Relaxed structures from a DFT study of an O vacancy near the interface of HfO2/SiO2 on Si0.75Ge0.25(001) strained to Si

They can include metastable forms and reference structures, such as a clean host or a free molecule. Learned potentials proposed many of the starting structures, and made any amorphous part.

A reaction's end (FGe22H5Hf33O129Si100), relaxed in r2SCAN:
290
Lattice="10.8885 0 0 0 10.8885 0 1.0626 -0.3853 38.1647" pbc="T T T"
O 2.835 2.779 0.081
O 8.303 8.15 0.126
Si 4.043 3.874 0.224
Si 9.47 9.283 0.201
Si 1.588 1.761 0.331
Si 1.993 7.071 0.297
Si 4.062 9.403 0.28
Si 7.199 6.993 0.402
Si 7.497 1.815 0.49
Si 9.137 3.585 0.486
Ge 2.821 0.07 1.543
Si 0.237 8.151 1.5
Si 8.51 0.065 1.636
Si 5.671 2.787 1.609
Si 3.066 5.52 1.639
Ge 5.581 8.194 1.628
Ge 8.297 5.403 1.734
Ge 0.06 2.768 1.765
Si 4.287 1.39 2.938
Ge 1.55 4.226 2.995
Si 9.8 6.805 2.962
Si 1.511 9.536 2.97
Ge 7.011 9.629 2.966
Si 6.908 4.106 3.134
Si 4.328 6.821 3.11
Si 9.758 1.308 3.176
Ge 8.393 8.176 4.345
Si 5.606 0.056 4.372
Si 8.337 2.728 4.428
Ge 2.923 2.752 4.355
Si 0.195 5.523 4.433
Si 2.903 8.214 4.369
Si 0.25 -0.031 4.469
Si 5.642 5.487 4.513
Si 1.579 1.384 5.8
Si 6.966 1.383 5.754
Si 4.249 4.12 5.783
Si 9.727 4.112 5.777
Si 7.03 6.849 5.821
Si 1.557 6.869 5.756
Si 9.731 9.534 5.773
Si 4.276 9.564 5.766
Ge 8.346 0.018 7.136
Ge 5.6 2.731 7.146
Si 2.956 0.059 7.161
Si 0.2 2.748 7.157
Ge 2.898 5.497 7.16
Si 8.4 5.492 7.162
Si 5.645 8.212 7.166
Ge 11.058 8.163 7.17
Si 9.725 1.387 8.524
Si 1.537 4.119 8.546
Ge 6.991 4.142 8.529
Si 4.303 6.837 8.546
Ge 1.559 9.587 8.538
Si 4.279 1.383 8.589
Si 9.708 6.815 8.597
Si 6.996 9.554 8.562
Si 5.675 0.041 9.939
Si 11.027 0.02 9.909
Ge 8.344 2.722 9.938
Si 2.937 2.807 9.906
Si 5.628 5.487 9.937
Si 11.081 5.459 9.94
Si 8.347 8.202 9.944
Ge 2.943 8.193 9.955
Si 1.536 1.413 11.14
Si 4.311 4.13 11.35
Si 9.694 4.122 11.279
Si 1.53 6.825 11.319
Si 6.97 6.849 11.291
Si 4.361 9.566 11.296
Si 6.982 1.378 11.388
Si 9.682 9.565 11.35
Ge 2.946 0.119 12.508
Ge 11.032 2.668 12.561
Ge 8.329 5.486 12.68
Si 2.964 5.551 12.667
Si 11.063 8.19 12.691
Si 8.323 0.018 12.776
Si 5.659 2.761 12.781
Ge 5.661 8.189 12.768
Ge 1.577 4.085 13.857
Si 1.632 9.598 13.869
Si 4.274 1.344 14.079
Si 9.738 1.329 14.092
Si 9.707 6.851 14.098
Si 7.009 4.134 14.176
Si 4.199 6.881 14.189
Ge 7.028 9.578 14.32
Si 2.612 2.501 15.225
Si 10.966 5.242 15.214
Si 0.522 0.163 15.296
Si 3.25 8.761 15.337
Si 8.739 3.013 15.363
Si 5.038 10.422 15.393
Si 5.809 5.75 15.466
Si 8.181 7.873 15.613
O 1.539 1.37 15.731
O 9.931 4.079 15.791
O 6.829 6.986 15.801
H 0.818 5.863 16.338
O 3.011 3.302 16.577
O 11.169 10.216 16.701
H 5.274 -0.045 16.805
O 8.249 2.328 16.761
O 2.473 8.639 16.815
O 5.178 5.244 16.88
F 7.859 5.085 17.138
O 8.833 7.997 17.136
H 8.705 5.454 17.472
Si 1.257 9.321 17.661
Si 2.53 3.344 18.119
O 0.984 3.908 18.219
O 9.911 5.824 18.163
Si 7.993 2.874 18.273
O 6.402 3.344 18.33
Si 5.301 4.54 18.325
O 11.214 8.158 18.317
Si 9.762 7.466 18.36
O 2.606 1.85 18.713
O 3.772 4.168 18.8
Si 10.339 4.281 18.756
O 1.903 10.205 18.854
O 7.884 1.568 19.224
O 5.898 5.546 19.457
Si 2.007 0.715 19.674
O 9.032 7.728 19.803
O 11.377 1.213 20.038
O 6.689 10.151 20.135
O 10.572 4.544 20.329
Si 7.596 0.591 20.468
O 9.113 0.133 20.866
O 2.879 0.559 21.021
Si 6.364 5.155 20.963
O 7.809 4.483 21.223
Si 10.411 0.97 21.289
Si 9.206 7.961 21.407
Hf 6.021 8.806 21.416
O 5.272 4.12 21.608
O 6.389 6.632 21.664
O 7.023 1.302 21.794
O 3.262 5.736 21.821
O 10.376 8.909 21.806
Hf 9.678 4.406 22.02
O 4.187 8.209 22.035
O 10.051 2.361 22.125
O 9.313 6.534 22.228
O 7.852 8.543 22.196
O 2.816 3.128 22.321
O 1.584 7.686 22.298
Si 3.874 4.335 22.353
O 11.174 0.26 22.529
Si 3.045 7.168 22.523
O 5.46 10.232 22.719
Hf 3.096 1.019 22.937
O 11.28 4.796 23.3
Hf 0.729 9.201 23.304
O 2.629 9.924 23.448
Hf 7.565 6.609 23.489
Hf 6.567 0.853 23.674
O 4.862 1.915 23.726
O 1.597 1.812 23.951
O 3.831 4.566 24.013
O 6.461 4.978 23.981
O 8.847 4.836 24.115
Hf 10.443 1.516 24.164
O 8.411 1.951 24.183
O 3.364 7.181 24.199
O 5.891 7.584 24.227
Hf 1.836 3.825 24.347
Hf 4.467 9.169 24.279
O 11.471 7.799 24.825
Hf 10.421 6.011 24.893
O 8.731 7.426 24.939
O 10.64 10.566 24.905
O 6.211 10.142 25.049
O 3.697 0.322 25.235
Hf 7.492 3.582 25.186
Hf 5.035 5.893 25.151
O 10.983 3.069 25.436
O 1.373 5.465 25.63
O 6.557 1.665 25.688
Hf 4.518 2.175 25.871
O 2.705 3.007 26.08
O 5.578 3.991 26.101
Hf 2.161 7.298 26.176
O 3.715 8.753 26.179
O 6.699 6.247 26.487
O 3.755 6.002 26.674
O 8.594 9.746 26.676
O 9.781 5.973 26.768
Hf 6.814 -0.263 26.911
Hf 8.294 7.564 26.937
O 1.446 0.754 27.017
O 1.282 9.098 27.03
Hf 10.514 10.389 26.959
O 7.99 3.736 27.073
Hf 3.015 10.453 27.062
O 9.913 1.425 27.186
Hf 0.937 2.695 27.33
O 4.682 0.883 27.515
O 6.483 8.803 27.712
Hf 6.505 4.898 28.061
O 1.941 6.883 28.234
O 9.974 7.931 28.168
O 7.256 1.117 28.342
O 10.381 3.892 28.364
Hf 8.872 2.47 28.537
O 2.23 3.777 28.492
O 4.895 3.663 28.631
Hf 3.379 5.451 28.662
O 8.021 6.157 28.71
Hf 9.951 5.835 28.909
O 5.222 6.376 29.01
O 2.768 9.697 29.03
O 10.613 10.313 29.04
Hf 0.833 8.492 29.14
Hf 5.588 1.863 29.361
O 0.916 1.848 29.51
Hf 5.759 8.317 29.547
O 7.294 3.447 29.562
O 5.403 10.472 29.82
O 3.72 1.491 30.057
O 11.059 6.921 30.272
O 9.269 1.858 30.433
Hf 2.349 2.951 30.367
O 2.898 5.098 30.547
O 7.378 8.195 30.523
Hf 10.893 0.471 30.749
Hf 3.599 10.346 30.681
O 9.53 4.649 30.892
O 4.398 8.455 31.049
O 0.915 9.344 31.049
O 5.843 2.487 31.397
Hf 7.92 3.226 31.553
O 1.939 0.841 31.762
O 1.045 3.671 31.816
Si 10.566 4.488 32.113
Si 7.702 8.389 32.094
O 3.492 3.363 32.233
O 7.062 4.912 32.224
Hf 11.155 7.852 32.302
O 9.872 0.076 32.439
O 2.383 7.196 32.42
O 9.162 7.826 32.36
O 7.453 9.935 32.471
Hf 2.504 5.168 32.622
Si 4.825 2.584 32.672
O 7.796 1.689 32.787
O 11.223 5.797 32.781
O 6.49 7.573 32.906
O 3.203 9.822 32.86
O 4.255 1.1 33.044
Si 8.398 0.229 33.082
O 4.713 5.926 33.097
Hf 4.045 7.935 33.118
Si 2.741 0.46 33.151
O 9.74 3.573 33.21
Si 6.363 5.921 33.241
O 5.433 3.307 34.003
O 11.187 8.711 34.089
O 1.915 0.768 34.467
O 2.426 5.177 34.583
O 8.249 0.049 34.706
O 7.175 5.823 34.653
Si 9.964 3.422 34.873
O 3.405 7.591 34.975
O 11.492 2.873 35.205
O 8.772 2.494 35.412
O 9.626 4.902 35.413
O 9.248 7.458 35.393
O 3.474 2.534 35.478
Si 5.102 2.788 35.531
Si 10.746 8.128 35.52
Si 1.942 1.954 35.584
Si 8.477 6.049 35.611
Si 2.426 6.431 35.602
Si 7.79 1.226 35.713
O 6.178 1.553 35.666
O 11.808 6.964 35.881
O 5.436 3.786 36.78
O 10.805 9.206 36.767
O 1.846 1.268 37.048
O 2.835 5.86 37.072
O 7.863 5.978 37.113
O 8.113 0.765 37.217
H 5.776 9.591 37.238
H 10.699 3.635 37.333
O 4.008 7.921 37.969

A reaction's end (FGe22H5Hf33O129Si100), relaxed in r2SCAN:
290
Lattice="10.8885 0 0 0 10.8885 0 1.0626 -0.3853 38.1647" pbc="T T T"
O 2.843 2.791 0.08
O 8.313 8.159 0.126
Si 4.053 3.885 0.221
Si 9.481 9.291 0.199
Si 1.598 1.771 0.333
Si 2.005 7.082 0.295
Si 4.074 9.415 0.283
Si 7.209 7.002 0.403
Si 7.509 1.825 0.49
Si 9.149 3.598 0.488
Ge 2.834 0.083 1.548
Si 0.25 8.164 1.502
Si 8.524 0.077 1.638
Si 5.683 2.801 1.61
Si 3.079 5.533 1.64
Ge 5.594 8.207 1.632
Ge 8.31 5.416 1.738
Ge 0.073 2.783 1.769
Si 4.3 1.406 2.943
Ge 1.564 4.241 3.001
Si 9.814 6.82 2.966
Si 1.524 9.551 2.975
Ge 7.026 9.643 2.973
Si 6.92 4.12 3.139
Si 4.341 6.836 3.114
Si 9.772 1.323 3.18
Si 5.622 0.075 4.378
Si 8.352 2.745 4.434
Ge 2.941 2.769 4.364
Si 0.21 5.542 4.44
Si 2.918 8.232 4.375
Ge 8.41 8.193 4.354
Si 0.266 -0.012 4.476
Si 5.658 5.505 4.52
Si 1.596 1.403 5.811
Si 6.981 1.402 5.763
Si 4.266 4.14 5.794
Si 9.74 4.133 5.786
Si 1.572 6.889 5.764
Si 7.049 6.866 5.83
Si 4.292 9.584 5.774
Si 9.748 9.555 5.782
Ge 8.364 0.04 7.147
Si 2.976 0.081 7.175
Si 0.217 2.773 7.166
Ge 5.621 2.756 7.158
Ge 2.912 5.519 7.17
Si 8.418 5.512 7.181
Si 5.666 8.233 7.172
Ge 11.077 8.187 7.182
Si 9.743 1.414 8.534
Si 4.299 1.412 8.6
Si 1.549 4.146 8.56
Ge 7.01 4.16 8.556
Si 9.73 6.841 8.613
Si 4.324 6.859 8.551
Ge 1.577 9.609 8.555
Si 7.016 9.575 8.573
Si 5.703 0.073 9.946
Si 11.045 0.052 9.921
Si 2.952 2.836 9.917
Ge 8.374 2.744 9.967
Si 5.636 5.51 9.955
Si 11.103 5.49 9.965
Ge 2.974 8.216 9.965
Si 8.367 8.226 9.96
Si 1.553 1.446 11.157
Si 9.717 4.155 11.312
Si 1.573 6.85 11.34
Si 6.988 6.866 11.303
Si 4.383 9.606 11.298
Si 7.012 1.391 11.413
Si 4.314 4.156 11.374
Si 9.702 9.6 11.362
Ge 2.969 0.153 12.517
Ge 11.073 2.712 12.593
Ge 8.328 5.505 12.713
Si 2.981 5.573 12.726
Si 11.109 8.239 12.68
Si 8.352 0.036 12.822
Si 5.667 2.775 12.782
Ge 5.692 8.237 12.762
Ge 1.586 4.118 13.947
Si 1.649 9.657 13.886
Si 4.293 1.371 14.092
Si 9.766 1.386 14.115
Si 9.745 6.908 14.054
Si 6.98 4.134 14.202
Si 4.241 6.96 14.198
Ge 7.041 9.579 14.361
Si 10.899 5.28 15.226
Si 0.559 0.245 15.318
Si 2.682 2.547 15.293
Si 8.698 3.016 15.406
Si 3.253 8.81 15.36
Si 5.054 10.456 15.417
Si 5.853 5.821 15.459
Si 8.277 7.892 15.616
O 1.593 1.429 15.795
O 9.785 4.19 15.797
O 7.091 6.806 15.862
H 0.754 5.926 16.324
O 3.182 3.311 16.64
O 11.178 10.282 16.7
H 5.29 0 16.824
O 8.203 2.238 16.761
O 2.454 8.667 16.821
O 5.182 5.514 16.918
O 8.927 8.11 17.116
O 5.986 3.179 17.718
Si 1.278 9.419 17.674
Si 7.404 2.518 18.144
Si 2.728 3.52 18.177
Si 5.349 4.577 18.209
O 10.075 5.963 18.199
F 10.181 3.325 18.343
O 1.465 4.518 18.264
Si 9.797 7.558 18.372
O 11.218 8.335 18.424
O 2.557 2.079 18.848
Si 10.853 4.68 18.802
O 2.013 10.366 18.762
O 3.924 4.318 18.907
O 7.094 1.17 18.969
H 8.082 3.446 19.032
O 6.28 5.247 19.352
Si 2.028 0.812 19.683
O 8.98 7.748 19.785
O 11.388 1.19 20.063
O 6.619 9.873 20.193
Si 7.393 0.415 20.361
O 10.784 4.748 20.393
O 9.018 0.295 20.51
O 2.9 0.581 21.021
Si 6.441 5.063 20.95
Si 10.293 0.993 21.2
O 7.853 4.459 21.413
Si 9.186 7.962 21.38
O 5.265 4.109 21.564
O 6.363 6.574 21.57
Hf 5.953 8.672 21.557
O 6.962 1.131 21.742
O 10.357 8.933 21.71
O 3.217 5.708 21.826
O 10.008 2.397 22.04
Hf 9.776 4.434 22.002
O 4.065 8.181 22.018
O 9.346 6.545 22.218
O 7.852 8.487 22.249
O 2.849 3.1 22.336
Si 3.883 4.327 22.343
O 1.482 7.623 22.349
O 10.899 0.229 22.503
Si 2.956 7.129 22.539
O 5.304 10.244 22.745
Hf 3.145 0.988 22.931
O 11.318 4.787 23.318
Hf 11.533 9.197 23.292
Hf 7.598 6.559 23.446
O 2.529 9.92 23.438
Hf 6.544 0.794 23.665
O 4.889 1.925 23.744
O 1.561 1.756 23.856
O 3.841 4.565 24.002
O 6.466 4.964 23.977
Hf 10.408 1.492 24.118
O 8.378 1.917 24.126
O 8.877 4.805 24.107
O 5.856 7.576 24.087
O 3.319 7.171 24.212
Hf 1.849 3.767 24.332
Hf 4.389 9.164 24.292
O 11.433 7.791 24.84
Hf 10.428 5.984 24.906
O 8.698 7.379 24.929
O 10.634 10.559 24.904
O 6.2 10.096 25.037
Hf 7.492 3.552 25.147
Hf 5.033 5.898 25.124
O 3.7 0.284 25.21
O 10.995 3.03 25.41
O 1.375 5.433 25.64
O 6.572 1.621 25.69
Hf 4.539 2.157 25.875
O 2.709 2.957 26.051
O 5.58 3.971 26.075
Hf 2.142 7.272 26.175
O 3.705 8.728 26.2
O 6.667 6.258 26.47
O 3.757 5.981 26.657
O 8.592 9.724 26.662
O 9.777 5.961 26.773
Hf 8.284 7.547 26.93
Hf 6.81 10.606 26.897
O 1.442 0.738 27.015
O 7.984 3.721 27.04
O 1.271 9.083 27.033
Hf 10.509 10.378 26.955
Hf 3.006 10.436 27.068
O 9.908 1.414 27.182
Hf 0.925 2.678 27.315
O 4.681 0.849 27.504
O 6.483 8.786 27.713
Hf 6.493 4.879 28.026
O 1.94 6.868 28.233
O 9.961 7.914 28.175
O 7.252 1.097 28.335
O 10.373 3.88 28.354
Hf 8.86 2.461 28.525
O 2.231 3.754 28.471
O 4.895 3.631 28.596
Hf 3.372 5.434 28.646
O 8.004 6.141 28.689
Hf 9.937 5.822 28.911
O 5.215 6.353 29.001
O 2.759 9.688 29.029
O 10.604 10.301 29.035
Hf 0.822 8.477 29.138
Hf 5.587 1.843 29.355
O 0.909 1.837 29.504
O 7.287 3.44 29.547
Hf 5.757 8.293 29.543
O 5.402 10.458 29.819
O 3.716 1.477 30.046
O 11.054 6.904 30.27
O 9.261 1.85 30.421
Hf 2.344 2.938 30.357
O 2.896 5.077 30.534
O 7.374 8.178 30.523
Hf 10.886 0.461 30.743
Hf 3.599 10.334 30.678
O 9.525 4.64 30.888
O 4.394 8.441 31.042
O 0.904 9.332 31.045
O 5.837 2.482 31.386
Hf 7.914 3.217 31.542
O 1.936 0.83 31.757
O 1.041 3.661 31.806
Si 10.563 4.477 32.108
Si 7.7 8.38 32.093
O 3.487 3.35 32.229
O 7.064 4.904 32.224
Hf 11.153 7.841 32.301
O 9.868 0.075 32.436
O 2.383 7.183 32.411
O 9.161 7.817 32.36
O 7.453 9.927 32.469
Hf 2.501 5.156 32.616
Si 4.822 2.575 32.667
O 7.79 1.683 32.779
O 11.222 5.785 32.777
O 6.487 7.565 32.906
O 3.201 9.811 32.854
O 4.255 1.089 33.035
Si 8.394 0.225 33.079
Si 2.74 0.451 33.146
O 4.714 5.916 33.094
Hf 4.044 7.924 33.111
O 9.74 3.564 33.207
Si 6.364 5.912 33.241
O 5.433 3.298 33.996
O 11.19 8.704 34.085
O 1.92 0.763 34.465
O 2.427 5.174 34.579
O 8.246 0.048 34.704
O 7.177 5.819 34.654
Si 9.966 3.418 34.869
O 3.405 7.588 34.968
O 11.494 2.868 35.203
O 8.773 2.492 35.408
O 9.628 4.899 35.409
O 9.251 7.457 35.392
O 3.477 2.533 35.475
Si 5.104 2.787 35.528
Si 10.749 8.126 35.519
Si 1.946 1.95 35.582
Si 8.481 6.047 35.611
Si 2.428 6.428 35.599
Si 7.793 1.226 35.714
O 6.18 1.552 35.669
O 11.809 6.959 35.88
O 5.441 3.79 36.773
O 10.813 9.207 36.762
O 1.853 1.271 37.05
O 2.844 5.869 37.071
O 7.872 5.981 37.116
O 8.12 0.771 37.22
H 5.788 9.605 37.241
H 10.711 3.649 37.335
O 4.022 7.931 37.967

A reaction's end (FGe22H5Hf33O129Si100), relaxed in HSE06:
290
Lattice="10.8885 0 0 0 10.8885 0 1.0626 -0.3853 38.1647" pbc="T T T"
O 2.838 2.766 0.107
Si 4.042 3.861 0.239
O 8.307 8.142 0.154
Si 9.473 9.272 0.215
Si 1.593 1.748 0.344
Si 1.994 7.07 0.303
Si 4.061 9.398 0.292
Si 7.2 6.989 0.415
Si 7.492 1.806 0.508
Si 9.127 3.57 0.507
Si 0.24 8.143 1.512
Ge 2.822 0.061 1.561
Si 8.509 0.054 1.645
Si 5.669 2.779 1.626
Si 3.064 5.513 1.642
Ge 5.578 8.186 1.64
Ge 8.295 5.394 1.748
Ge 0.058 2.756 1.775
Si 4.288 1.381 2.952
Ge 1.549 4.221 2.998
Si 9.804 6.796 2.969
Si 1.51 9.526 2.982
Ge 7.011 9.622 2.975
Si 6.905 4.098 3.147
Si 4.326 6.809 3.118
Si 9.757 1.296 3.184
Ge 8.393 8.167 4.348
Si 5.606 0.048 4.38
Ge 2.921 2.745 4.359
Si 8.338 2.72 4.431
Si 0.194 5.514 4.438
Si 2.904 8.205 4.374
Si 0.249 -0.041 4.477
Si 5.64 5.479 4.522
Si 1.578 1.377 5.804
Si 6.966 1.376 5.755
Si 4.247 4.112 5.787
Si 9.727 4.103 5.779
Si 7.03 6.842 5.824
Si 1.557 6.861 5.756
Si 9.73 9.525 5.776
Si 4.276 9.556 5.769
Ge 8.346 0.011 7.135
Ge 5.599 2.723 7.146
Si 2.958 0.053 7.16
Si 0.201 2.741 7.158
Ge 2.897 5.49 7.16
Si 8.402 5.485 7.161
Si 5.646 8.205 7.166
Ge 11.058 8.154 7.17
Si 9.726 1.379 8.521
Si 1.536 4.111 8.545
Ge 6.991 4.135 8.526
Si 4.304 6.83 8.543
Ge 1.56 9.58 8.535
Si 4.279 1.375 8.588
Si 9.709 6.806 8.596
Si 6.996 9.547 8.561
Si 5.676 0.035 9.934
Si 11.027 0.013 9.903
Ge 8.344 2.714 9.934
Si 2.938 2.802 9.9
Si 5.627 5.48 9.931
Si 11.082 5.452 9.936
Si 8.348 8.195 9.937
Ge 2.946 8.188 9.951
Si 1.536 1.407 11.128
Si 4.312 4.124 11.342
Si 9.695 4.117 11.271
Si 1.532 6.818 11.312
Si 6.97 6.843 11.279
Si 4.365 9.561 11.29
Si 9.683 9.558 11.341
Si 6.981 1.37 11.384
Ge 2.948 0.116 12.496
Ge 11.031 2.66 12.548
Si 2.97 5.55 12.656
Ge 8.328 5.482 12.667
Si 11.063 8.183 12.678
Si 8.326 0.01 12.765
Si 5.659 2.756 12.772
Ge 5.666 8.183 12.759
Ge 1.579 4.082 13.837
Si 1.635 9.59 13.852
Si 4.274 1.341 14.067
Si 9.739 1.321 14.079
Si 9.704 6.848 14.082
Si 7.009 4.13 14.163
Si 4.206 6.878 14.18
Ge 7.031 9.57 14.307
Si 2.61 2.497 15.208
Si 10.96 5.234 15.191
Si 0.527 0.157 15.275
Si 8.736 3.005 15.347
Si 3.255 8.76 15.316
Si 5.041 10.417 15.37
Si 5.816 5.748 15.457
Si 8.185 7.869 15.602
O 1.539 1.365 15.7
O 9.927 4.071 15.761
O 6.837 6.979 15.789
H 0.803 5.852 16.321
O 2.994 3.299 16.561
O 8.251 2.325 16.747
O 11.181 10.214 16.681
H 5.276 -0.056 16.783
O 2.486 8.647 16.797
O 5.184 5.239 16.867
F 7.87 5.077 17.131
O 8.843 7.996 17.122
H 8.702 5.452 17.468
Si 1.268 9.323 17.64
Si 2.521 3.346 18.102
O 0.979 3.914 18.213
O 9.913 5.828 18.157
Si 7.998 2.877 18.255
O 6.41 3.347 18.314
Si 5.302 4.534 18.31
Si 9.775 7.469 18.345
O 11.226 8.157 18.289
O 2.591 1.854 18.697
Si 10.333 4.284 18.741
O 3.773 4.16 18.775
O 1.904 10.208 18.836
O 7.888 1.583 19.22
O 5.891 5.536 19.449
Si 2.001 0.716 19.656
O 9.06 7.742 19.792
O 11.374 1.203 20.03
O 6.685 10.161 20.12
O 10.547 4.528 20.316
Si 7.595 0.596 20.454
O 9.112 0.137 20.849
O 2.877 0.573 20.999
Si 6.352 5.161 20.957
O 7.792 4.494 21.232
Si 10.407 0.971 21.278
Si 9.208 7.961 21.397
Hf 6.016 8.811 21.397
O 5.258 4.136 21.608
O 6.373 6.638 21.651
O 7.026 1.296 21.785
O 3.252 5.754 21.826
O 10.362 8.906 21.834
Hf 9.666 4.408 22.012
O 4.19 8.22 22.029
O 10.047 2.359 22.114
O 9.306 6.532 22.212
O 7.846 8.531 22.17
O 2.813 3.148 22.322
O 1.591 7.711 22.295
Si 3.865 4.355 22.354
O 11.165 0.265 22.521
Si 3.047 7.188 22.522
O 5.482 10.221 22.719
Hf 3.082 1.035 22.913
O 11.259 4.793 23.301
Hf 0.734 9.215 23.307
O 2.639 9.945 23.438
Hf 7.556 6.615 23.475
Hf 6.566 0.858 23.664
O 4.846 1.897 23.714
O 1.589 1.827 23.93
O 3.826 4.581 24.011
O 6.457 4.99 23.987
Hf 10.443 1.53 24.15
O 8.837 4.845 24.106
O 8.406 1.965 24.18
O 3.364 7.2 24.195
O 5.887 7.586 24.229
Hf 1.83 3.836 24.348
Hf 4.469 9.181 24.28
O 11.468 7.811 24.823
Hf 10.412 6.021 24.884
O 8.722 7.421 24.93
O 10.645 10.589 24.905
O 6.21 10.158 25.052
Hf 7.484 3.593 25.189
Hf 5.034 5.899 25.157
O 3.693 0.323 25.253
O 10.987 3.065 25.434
O 1.364 5.478 25.615
O 6.547 1.681 25.667
Hf 4.51 2.171 25.859
O 2.699 3.012 26.07
O 5.571 3.997 26.102
Hf 2.157 7.305 26.177
O 3.706 8.762 26.176
O 6.694 6.252 26.494
O 3.745 6.013 26.673
O 8.601 9.751 26.675
O 9.776 5.984 26.761
Hf 6.822 -0.256 26.91
Hf 8.297 7.564 26.934
O 1.45 0.759 27.029
O 1.281 9.107 27.037
Hf 10.521 10.407 26.959
O 7.977 3.74 27.079
Hf 3.016 10.456 27.074
O 9.92 1.437 27.201
Hf 0.935 2.697 27.332
O 4.685 0.9 27.514
O 6.496 8.818 27.72
Hf 6.505 4.909 28.066
O 1.936 6.887 28.23
O 9.975 7.924 28.171
O 7.252 1.131 28.334
O 10.378 3.901 28.363
Hf 8.868 2.482 28.542
O 2.231 3.776 28.493
O 4.899 3.681 28.646
Hf 3.377 5.455 28.661
O 8.022 6.165 28.707
Hf 9.953 5.846 28.904
O 5.213 6.392 29.009
O 2.769 9.698 29.042
O 10.616 10.313 29.036
Hf 0.83 8.496 29.141
Hf 5.587 1.871 29.36
O 0.914 1.856 29.525
O 7.293 3.45 29.571
Hf 5.765 8.329 29.553
O 5.4 10.477 29.811
O 3.724 1.497 30.062
O 11.056 6.925 30.271
O 9.259 1.853 30.43
Hf 2.35 2.958 30.371
O 2.889 5.096 30.543
O 7.377 8.211 30.535
Hf 10.887 0.47 30.748
Hf 3.605 10.356 30.687
O 9.539 4.632 30.916
O 0.897 9.344 31.048
O 4.414 8.474 31.062
O 5.849 2.482 31.406
Hf 7.923 3.225 31.561
O 1.941 0.833 31.765
O 1.059 3.672 31.83
Si 10.578 4.481 32.131
Si 7.711 8.397 32.102
O 3.506 3.375 32.226
O 7.069 4.908 32.246
Hf 11.157 7.851 32.307
O 9.876 0.084 32.443
O 2.396 7.201 32.423
O 9.169 7.833 32.359
O 7.464 9.939 32.488
Hf 2.513 5.175 32.623
Si 4.826 2.585 32.675
O 7.811 1.693 32.797
O 11.238 5.798 32.776
O 6.506 7.576 32.914
O 3.21 9.828 32.863
O 4.247 1.106 33.041
Si 8.409 0.235 33.092
O 4.731 5.941 33.107
Hf 4.055 7.941 33.125
Si 2.739 0.461 33.154
O 9.769 3.572 33.239
Si 6.378 5.928 33.253
O 5.424 3.297 34.014
O 11.183 8.702 34.098
O 1.917 0.772 34.469
O 2.438 5.192 34.583
O 8.261 0.053 34.714
O 7.187 5.832 34.665
Si 9.98 3.417 34.898
O 3.419 7.599 34.98
O 11.506 2.869 35.24
O 8.793 2.484 35.429
O 9.625 4.892 35.439
O 9.262 7.447 35.411
O 3.483 2.517 35.496
Si 5.106 2.775 35.541
Si 10.755 8.123 35.532
Si 1.952 1.941 35.601
Si 8.485 6.046 35.628
Si 2.442 6.44 35.604
Si 7.802 1.225 35.724
O 6.192 1.551 35.667
O 11.826 6.97 35.887
O 5.438 3.762 36.796
O 10.809 9.192 36.783
O 1.863 1.246 37.058
O 2.845 5.869 37.075
O 7.865 5.981 37.125
O 8.109 0.77 37.231
H 5.775 9.588 37.252
H 10.68 3.616 37.351
O 4.003 7.924 37.985
